Computed values

Q: What does DFT-PBEsol give for Ir$_8$Ni$_3$ [C2/m] (under 5 GPa)?
A: The calculated band gap is 0.00 eV.

Q: What does DFT-HSE06 give for MnAc$_2$O$_4$ [I4/mmm]?
A: The calculated band gap is 0.00 eV.